Simulation summary

With LDA, we obtain for CaF2-type nickel disilicide (+4.5% shear, axes [110] and [001]) an electronic density of states near the Fermi level (within about 0.2 eV) of 0.305 states/eV per atom, an average vF of 6.453 10⁵ m/s, a strain-induced change in total energy of 6.673 meV atom⁻¹ and a τ of 3.705 GPa.
Calculations on ordered Cs0.5Rb0.5AuIF2 in #8 with HSEsol yield a theoretical bandgap energy of 1.7 eV.
Calculations on MnTeF in #156 with r2SCAN+SOC (remark: not the ground state) yield an electronic density of states near the Fermi level (within about 0.2 eV) of 0.253 states/eV per atom, a maximum atom-resolved spin moment of 4.369 Bohr magnetons and a largest single-atom μ_orb (magnitude) of 0.010 Bohr magnetons.
With MACE-MPA-0 (machine-learned potential), we obtain for α-beryllia an energy relative to zinc blende of 11.08 meV atom⁻¹.
Calculations on Cs3KRb2Au3Br3 in #8 with MS-B86bl yield a theoretical bandgap energy of 3.4 eV.
With MACE-MPA-0 (machine-learned potential), we obtain for Hf2NbRh6Zn3 in #71 (-1.5% uniaxial deformation along [010]) a lowest optical-branch frequency at the BZ center (negative for an imaginary mode) of 53.59 cm⁻¹.
Calculations on Nb6Pt3CuNi2 in #12 (under 20 GPa pressure) with r²SCAN (remark: without LO-TO splitting) yield a highest-frequency Γ mode without LO–TO splitting of 307 cm⁻¹.
Calculations on Sr2AgAs in #225 with HSE06 (remark: doubtful: the gap is so narrow that the bands may be inverted) yield a directional harmonic mean hole mass ⟨1/mh*⟩⁻¹ of 0.103 m_e.
Calculations on Cs2PbZn2S4 in #12 with PBEsol yield a CBM effective mass of 0.47 m_e.
With LDA, we obtain for TaNiCo in #194 an electronic density of states near the Fermi level (within about 0.2 eV) of 0.765 states/eV per atom.
With PBEsol, we obtain for BaCa2PSb in #99 a volume per atom of 37 Å³ per atom.
Calculations on ordered Al0.25In0.75Te in #221 with PBEsol yield a volume per atom of 28 Å³ per atom.